Calculated properties

Formula; System; Functional; Remark; Result
GaAs(110) + 5.9 H/nm² (adsorbed on the bare surface); in-plane supercell area: 1.35 nm2; RPBE//r2SCAN+rVV10; r2SCAN+rVV10 missed its lab check on level shifts; shift of the vacuum level from the unmodified surface (against the potential deep in the slab) -0.08 eV
the reaction CH3CH2I* → C2H5* + I* on Ru(0001) precovered with 2.9 PF3 per nm²; 1.02 nm² cell; rev-vdW-DF2; this method missed its lab check on clean surfaces' barriers; "activation barrier from the adsorbed reactant 0.44 eV; reverse activation barrier from the separately adsorbed products 1.99 eV; energy of the transition state less that on the clean surface, both relative to the gas 0.21 eV"
trigonal YOF; interstitial Ag atom (Ag_{i}); r2SCAN with HSE06 band edges; "a lower state may be missing; such peaks were too low in GaN"; emission peak if radiative (hole capture at charge -1) 3.73 eV
one manganese atom adsorbed on a 1T-phase ZrS2 monolayer; -; transition-state theory on HSE06//r2SCAN+rVV10 with r2SCAN+rVV10's prefactor; "the same calculation in r2SCAN+rVV10 missed its lab check on barriers; the program warned about an electronic state; may depend on the cell and k-mesh"; "rate per path of hopping in the easiest direction (25 °C) 370 s⁻¹; rate per path of hopping in the easiest direction (100 °C) 39000 s⁻¹; rate per path of hopping in the easiest direction (250 °C) 7.7e+06 s⁻¹; rate per path of hopping in the easiest direction (400 °C) 1.5e+08 s⁻¹"